r²SCAN+rVV10 predicts that SbSeBr (Pnma) has a density ρ of 5.37 g cm⁻³, an energy relative to competing phases of -38 meV/atom and a cohesive energy of 2.82 eV atom⁻¹. Measurements on it find a density of 5.57 g/cm³ (298 K, X-ray).

r²SCAN+U gives MnFeO2(OH)2 (Cc, no. 9) an energy relative to competing phases of 20 meV/atom.

DFT-r2SCAN predicts that NiIr3AlSi3 (R3, no. 146) has a mean atomic volume of 13 Å³/atom.

r²SCAN+U predicts that NiVF6 (P-1, no. 2) has a total magnetic moment per atom of 0.0 Bohr magnetons per atom.

r²SCAN+rVV10 gives RbSmS2 (R-3m, no. 166) (remark: 4f levels left out) a calculated smallest valence-to-conduction band separation at the same k-point of 3.07 eV.

DFT-r2SCAN predicts that SrCaRu4As4 (C2/m) has a total magnetic moment per atom of 0.0 Bohr magnetons per atom.

DFT-r2SCAN predicts that LiSrLa2AsS3 (Pmn2_1, no. 31) has a density ρ of 4.21 g cm⁻³ and a cohesive energy of 4.92 eV atom⁻¹.

DFT-HSE06 gives BeF2 (I-4m2, no. 119) a calculated bandgap of 10.1 eV.